the reaction CH3OH* → CH2OH* + H* on Mo(110) precovered with 1.7 C6H6 per nm² (1.75 nm² cell) was studied in harmonic transition-state theory on rev-vdW-DF2 (remark: this method missed its lab check on clean surfaces' barriers), where its log10(k_1/s⁻¹), forward step, T = 200 °C equals 6.7, its log10(k_1/s⁻¹), forward step, T = 300 °C equals 7.7, its log10(k_1/s⁻¹), forward step, T = 400 °C equals 8.3 and its base-10 logarithm of the per-site reverse rate constant in s⁻¹ at 300 °C and unit coverages equals 1.9.

Within harmonic transition-state theory on rev-vdW-DF2, the reaction HCOOH* → HCO* + OH* on Rh(211) precovered with 1.7 acac per nm² (1.78 nm² cell, acac: acetylacetonate) (remark: this method missed its lab check on clean surfaces' barriers) is found to have a log10(k_1/s⁻¹), forward step, T = 200 °C of 7.1, a log10(k_1/s⁻¹), forward step, T = 300 °C of 7.9, a log10(k_1/s⁻¹), forward step, T = 400 °C of 8.5 and a base-10 logarithm of the per-site reverse rate constant in s⁻¹ at 300 °C and unit coverages of 2.9.

Within harmonic transition-state theory on rev-vdW-DF2, the reaction HfCp(NH)Cl2* → HfCpCl2* + NH* on Hf/N-terminated HfN(100) (remark: this method missed its lab check on barriers) is found to have a log10(k_1/s⁻¹), forward step, T = 200 °C of -3.8, a log10(k_1/s⁻¹), forward step, T = 300 °C of -0.9, a log10(k_1/s⁻¹), forward step, T = 400 °C of 1.1 and a base-10 logarithm of the per-site reverse rate constant in s⁻¹ at 300 °C and unit coverages of 9.9.

Within harmonic transition-state theory on optB88-vdW//rev-vdW-DF2, the surface reaction Al(N(CH3)2)3* -> Al(N(CH3)2)2* + N(CH3)2* on RuAl(100) with Al termination, precovered with 11.2 F per nm² (surface cell area 1.61 nm²) (remark: the same calculation in rev-vdW-DF2 missed its lab check on clean surfaces' barriers; the layer rearranges into a higher form than its reference, and a lower one may exist; the barrier may be too high, as the path starts above the reactants' lowest state; the search may have missed a lower arrangement of the layer; may be too fast, as any rise to the separated fragments isn't counted) is found to have a log10(k_1/s⁻¹), forward step, T = 200 °C of 3.1, a log10(k_1/s⁻¹), forward step, T = 300 °C of 5.2 and a log10(k_1/s⁻¹), forward step, T = 400 °C of 6.8.